HSE06@PBE gives alpha-quartz SiO$_{2}$ (0001) (film thickness 9.1 Å) an E$_{vac}$ − E$_{VBM}$ of 9.74 eV. As measured, SiO2 (amorphous) has an ionisation energy of 9.4 eV.
r2SCAN predicts that a Cd3SSeTe(1 0 0) slab (Imm2, no. 44) (4.4 Å film) has an E$_{vac}$ − E$_{VBM}$ of 5.60 eV.
r2SCAN+D4 gives the (110) surface of Fr2Te3 (Cmc21) (13.9 Å film) an E$_{vac}$ − E$_{VBM}$ of 4.05 eV.
r2SCAN predicts that CrAsTe (001) (P2$_{1}$3) (film thickness 9.4 Å) has an E$_{vac}$ − E$_{VBM}$ of 4.98 eV.
HISS predicts that a neutral S vacancy in a sheet of Ga2TeS (32-atom cell) (remark: doubtful) has an E$_{vac}$ − E$_{VBM}$ of 5.83 eV.
r2SCAN+rVV10 predicts that the (010) surface of ScAlO3 (P21/m) (9.7 Å film) has an E$_{vac}$ − E$_{VBM}$ of 5.65 eV.
optB86b-vdW predicts that Te substituting for Se in a sheet of Th2S2SeH2 (1 in 4) has an E$_{vac}$ − E$_{VBM}$ of 7.21 eV.
rVV10 gives a 2D form of CaS$_{2}$O$_{6}$ (R3) (1 layer thick) an E$_{vac}$ − E$_{VBM}$ of 8.33 eV.
vdW-DF3-opt1 predicts that the (10-11) surface of CaZn2Bi2 (P-3m1) (7.0 Å film) has an E$_{vac}$ − E$_{VBM}$ of 4.36 eV.
HSEsol predicts that S$_\text{Cl}$ in a sheet of LiO$_{2}$Cl (1/8 substitution) (remark: doubtful) has an E$_{vac}$ − E$_{VBM}$ of 5.19 eV.
r2SCAN predicts that the (100) surface of SnGe3 (P2/m) (13.6 Å film, hydrogen-capped) (remark: doubtful: a label or description may not fit the structure that was computed) has an E$_{vac}$ − E$_{VBM}$ of 4.41 eV.
HISS gives MgCd$_{2}$ZnS$_{4}$ (11-20) (R3m) (film thickness 8.0 Å) an E$_{vac}$ − E$_{VBM}$ of 7.14 eV.
HSE06 predicts that a 2D form of PdSnSe$_{4}$ has an E$_{vac}$ − E$_{VBM}$ of 6.17 eV.
PBEsol predicts that BaMoO$_{4}$ (001) (P2$_{1}$/m) (film thickness 14.9 Å) has an E$_{vac}$ − E$_{VBM}$ of 5.66 eV.
LDA predicts that Na$_{2}$TlAs (010) (P2$_{1}$/m) (film thickness 9.1 Å) has an E$_{vac}$ − E$_{VBM}$ of 3.20 eV.
r2SCAN+rVV10 gives the (110) surface of NiAsO4 (I41md) (13.2 Å film) an E$_{vac}$ − E$_{VBM}$ of 7.48 eV.
r2SCAN predicts that the (11-20) surface of RhAl3S6 (R-3) (9.0 Å film) has an E$_{vac}$ − E$_{VBM}$ of 6.55 eV.
HISS predicts that LiRaAgAs$_{2}$ (100) (I-4m2) (film thickness 9.2 Å) has an E$_{vac}$ − E$_{VBM}$ of 3.03 eV.
LDA gives Ba$_{2}$Y$_{2}$O$_{5}$ (010) (C2/m) (film thickness 6.4 Å) an E$_{vac}$ − E$_{VBM}$ of 3.37 eV.
MS1 predicts that Mg$_{2}$ZnO$_{3}$ (010) (Ama2) (film thickness 7.9 Å) has an E$_{vac}$ − E$_{VBM}$ of 5.77 eV.
r2SCAN predicts that SrSbS$_{2}$I (110) (P2$_{1}$/m) (film thickness 16.8 Å) has an E$_{vac}$ − E$_{VBM}$ of 6.10 eV.
HSE06 predicts that SrI$_{2}$ (010) (Pbca) (film thickness 7.6 Å) has an E$_{vac}$ − E$_{VBM}$ of 7.06 eV.
PBEsol gives the (001) surface of AgPbAsS3 (P21/c) (7.3 Å film) an E$_{vac}$ − E$_{VBM}$ of 5.11 eV.
HSEsol gives Ga$_{5}$N$_{2}$P$_{3}$ (100) (Imm2) (film thickness 7.1 Å) an E$_{vac}$ − E$_{VBM}$ of 5.99 eV.